[r²SCAN] HfTe in Pnma: elastic tensor component C44 = 58.4 GPa, elastic tensor component C55 = 64.7 GPa, elastic tensor component C66 = 87.9 GPa
[r²SCAN] bromosodalite (Al3Na4Si3O12Br): elastic tensor component C11 = 91.8 GPa, elastic tensor component C12 = 43.4 GPa, elastic tensor component C44 = 35.6 GPa
[r2SCAN+U] MnSeO4 in Cmcm, #63: elastic tensor component C11 = 169 GPa, elastic tensor component C12 = 48.6 GPa, elastic tensor component C13 = 53.4 GPa, elastic tensor component C22 = 80.1 GPa, elastic tensor component C23 = 34.4 GPa, elastic tensor component C33 = 78.1 GPa
[r2SCAN+U] W2O5 (tungsten oxide) in P2/m, #10: elastic tensor component C46 = -1.0 GPa
[r²SCAN] Sc-Co-Ni compound Sc2CoNi2 in Immm, #71: elastic tensor component C44 = 8.2 GPa, elastic tensor component C55 = 2.2 GPa, elastic tensor component C66 = 66.3 GPa
[r²SCAN] Fe-Co-Al compound FeCo4Al5 in P4/mmm, #123: elastic tensor component C11 = 333 GPa, elastic tensor component C12 = 84.9 GPa, elastic tensor component C13 = 104 GPa, elastic tensor component C33 = 242 GPa, elastic tensor component C44 = 138 GPa, elastic tensor component C66 = 146 GPa
[r²SCAN] La3Ga5SiO14 in P3: elastic tensor component C15 = -5.7 GPa
[r²SCAN] ScHfSnC (scandium hafnium tin carbide) in P-6m2, #187: elastic tensor component C11 = 248 GPa, elastic tensor component C12 = 63.3 GPa, elastic tensor component C13 = 60.4 GPa, elastic tensor component C33 = 237 GPa, elastic tensor component C44 = 75.4 GPa
[r²SCAN] TaVW6 in P4/mmm: elastic tensor component C11 = 453 GPa, elastic tensor component C12 = 227 GPa, elastic tensor component C13 = 191 GPa, elastic tensor component C33 = 491 GPa, elastic tensor component C44 = 115 GPa, elastic tensor component C66 = 151 GPa
[r²SCAN] Pd6Bi2P (palladium bismuth phosphide) in Fm-3m, #225: elastic tensor component C11 = 169 GPa, elastic tensor component C12 = 117 GPa, elastic tensor component C44 = 15.3 GPa
[r²SCAN] Mg-Pd compound Mg2Pd5 in C2/c, #15: elastic tensor component C11 = 203 GPa, elastic tensor component C12 = 97.1 GPa, elastic tensor component C13 = 104 GPa, elastic tensor component C22 = 204 GPa, elastic tensor component C23 = 101 GPa, elastic tensor component C33 = 199 GPa
[r²SCAN] Sr-Ag-Zn compound Sr2AgZn2 in C2/m, #12: elastic tensor component C11 = 43.7 GPa, elastic tensor component C12 = 26.0 GPa, elastic tensor component C13 = 20.3 GPa, elastic tensor component C22 = 53.9 GPa, elastic tensor component C23 = 26.4 GPa, elastic tensor component C33 = 48.9 GPa
[r2SCAN+rVV10] Ba2BSe4 in P2_1/m, #11: elastic tensor component C46 = -3.1 GPa
[r²SCAN] Hf2Fe3Al in P63/mmc: elastic tensor component C11 = 303 GPa, elastic tensor component C12 = 77.7 GPa, elastic tensor component C13 = 64.3 GPa, elastic tensor component C33 = 280 GPa, elastic tensor component C44 = 65.3 GPa
[r²SCAN] Sc2Ni2Zn in C2/c: elastic tensor component C11 = 167 GPa, elastic tensor component C12 = 88.5 GPa, elastic tensor component C13 = 83.7 GPa, elastic tensor component C22 = 152 GPa, elastic tensor component C23 = 89.0 GPa, elastic tensor component C33 = 157 GPa
[r2SCAN+rVV10] C8H14O12Sr2 in P2_1/c, #14: elastic tensor component C46 = -9.3 GPa